Calculated properties

crystal; space group; case; method; density of states within about 0.2 eV of the Fermi level [states/eV per atom]
RhTi2C; R-3m, #166; (11-20) face, 4.4 Å thick layer; HSE12; 0.574